Simulation summary

## decomposition of adsorbed Al(CH₃)Cl to adsorbed AlCl and adsorbed CH₃ on the Mo(111) surface
harmonic transition-state theory on r2SCAN+rVV10//rev-vdW-DF2 results
remark: the same calculation in rev-vdW-DF2 missed its lab check on barriers
log₁₀ of the forward rate constant kf (s⁻¹) at 200 °C: 8.2
log₁₀ of the forward rate constant kf (s⁻¹) at 300 °C: 9.1
log₁₀ of the forward rate constant kf (s⁻¹) at 400 °C: 9.8
log10(k_rev/s⁻¹) at 300 °C, per site at unit coverages: 8.4

## Al–ligand bond cleavage in Al(N(CH₃)₃)* to give Al* + N(CH₃)₃* on Ru(0001)
harmonic transition-state theory on r2SCAN+rVV10//rev-vdW-DF2 results
remark: the same calculation in rev-vdW-DF2 missed its lab check on barriers
log₁₀ of the forward rate constant kf (s⁻¹) at 200 °C: 0.2
log₁₀ of the forward rate constant kf (s⁻¹) at 300 °C: 2.5
log₁₀ of the forward rate constant kf (s⁻¹) at 400 °C: 4.1
log10(k_rev/s⁻¹) at 300 °C, per site at unit coverages: 5.5